Calculated properties

- W3AgO8 (tungsten silver oxide) in C2/m: DFT (r2SCAN) density of states within about 0.4 eV of the Fermi level 0.303 states/eV per atom
- Ru-Pt compound RuPt in Pmma, at the lattice parameters of FePt: MVS density of states within about 0.4 eV of the Fermi level 1.296 states/eV per atom
- Ti-Nb-Ni compound Ti2Nb4Ni9 in P-1: hybrid DFT (HSE06) density of states within about 0.4 eV of the Fermi level 0.631 states/eV per atom
- Fe8Au in Immm, spins alternating (001) planes: DFT (PBEsol) (remark: doubtful: the cells may differ in a second way, such as a distortion that only some of them made, so their differences needn't come from the stated change) density of states within about 0.4 eV of the Fermi level 1.303 states/eV per atom, largest spin moment on one atom 1.715 μB, energy relative to the ferromagnetic start 47.22 meV per Fe atom
- CuAg2AsSe4 in Ama2: DFT (PBEsol) density of states within about 0.4 eV of the Fermi level 0.525 states/eV per atom, energy relative to the I-4 order 53.99 meV/atom
- MnAl in Pm-3m, spins tetrahedral: DFT (r2SCAN) density of states within about 0.4 eV of the Fermi level 0.465 states/eV per atom, largest spin moment on one atom 3.269 μB [experiment: MnAl (τ, P4/mmm): ordered moment = 1.94 μB (for Mn)]
- orthorhombic Cr3C2, under an applied pressure of 1.5 GPa: OFR2 density of states within about 0.4 eV of the Fermi level 0.687 states/eV per atom
- Sn7Si2C3 in P3m1: DFT (r2SCAN) density of states within about 0.4 eV of the Fermi level 0.344 states/eV per atom
- CaAg2CuF8 in I-4: DFT-LDA density of states within about 0.4 eV of the Fermi level 0.493 states/eV per atom, largest spin moment on one atom 0.000 μB
- Pt3TiS4Se4 in P3m1, under an applied pressure of 1 GPa: GFN1-xTB (tight binding) (remark: doubtful: it relaxed to a cell whose proportions differ from the given one's by over 8%) density of states within about 0.4 eV of the Fermi level 0.868 states/eV per atom
- W-Ta-Co-Al compound WTaCo8Al2 in P3m1: DFT (r2SCAN) density of states within about 0.4 eV of the Fermi level 0.962 states/eV per atom, spin polarisation near the Fermi level -41.25 %, largest spin moment on one atom 1.756 μB
- Ti4Ni4GeSi3 in Pm: DFT (PBEsol) density of states within about 0.4 eV of the Fermi level 0.536 states/eV per atom